| Crystal | Case | Theory | Remark | Lowest segregation energy E_seg,min with respect to the most stable solute site in bulk Mo (negative if bound) [eV] |
|---|---|---|---|---|
| Σ5 (001) coincidence-site-lattice twist boundary decorated with tin in body-centred cubic molybdenum | 1.01 solute atoms per nm² | PBEsol | the same calculation in r2SCAN missed its lab check | -0.69 |